TiAl₃ (titanium trialuminide) (I4/mmm), interstitial B, p(B₂H₆) = p(H₂) = 1 bar, assuming no compound formation / RPBE on rescaled r²SCAN geometries (remark: not checked against measurements) / log10 of the equilibrium concentration of dissolved B in atoms per host atom at 100 °C: -7.0
TiC (titanium monocarbide) (Fm-3m), interstitial B, p(B₂H₆) = p(H₂) = 1 bar, assuming no compound formation / PBEsol on rescaled r²SCAN geometries (remark: not checked against measurements) / log10 of the equilibrium concentration of dissolved B in atoms per host atom at 100 °C: -16.5 / log10 of the equilibrium concentration of dissolved B in atoms per host atom at 400 °C: -6.9 / log10 of the equilibrium concentration of dissolved B in atoms per host atom at 800 °C: -2.4